DFT results

| Compound | Case | Theory | Remark | Transition level above valence band of 4H-SiC (0/-1) [eV] |
|---|---|---|---|---|
| Al_Si near the interface of SiO₂ with the polar (0001) and (000-1) faces of 4H-SiC | 0.6 Å into the 4H-SiC from interface 1, the Si face, (0001), of 4H-SiC against SiO2, at a site bonded to 3 C + 1 O | HISS | one site in one model; the same calculation in HSE06 missed its lab check | 0.43 |